DFT results

At the HSE06 level, Cu2Ge4SbAs5 (Cm) shows a calculated energy band gap of 0.00 eV.
According to LDA, radium cadmium antimonide (RaCd₂Sb₂) (P3̄m1) has a D(E) averaged from about 0.2 eV below to about 0.2 eV above E_F of 0.059 states/eV per atom.
At the HSE06 level, InB₃Sb₂As₂ (Amm2) (-4.5% (001) biaxial strain) shows a calculated energy band gap of 0.00 eV.
At the PET-OMAD-S (machine-learned potential) level, hexagonal Sc₃In (remark: without LO-TO splitting) shows a top zone-centre optical mode of 234 cm⁻¹.
At the PET-OMat-S (machine-learned potential) level, V2Mn (I4/mmm) shows an atomic volume of 12.3 Å³ per atom.
According to PBEsol, MgHgZn₃S₃Te₂ (Cm) has a bulk modulus of 57 GPa.
According to MACE-MPA-0 (machine-learned potential), the Pd-In compound PdIn₂ (I4/mcm) (-1.6% (100) biaxial strain) has an atomic volume of 20.8 Å³ per atom.
At the PBEsol level, Ba₂ScAsO₆ (Fm3̄m) shows a Poisson's ratio from the Hill-averaged bulk and shear moduli of 0.233, a longitudinal sound velocity v_l (polycrystalline) of 6.852 km s⁻¹, a S-wave velocity of the polycrystalline material of 4.044 km s⁻¹ and a θ_D from the mean sound velocity of 570.3 K.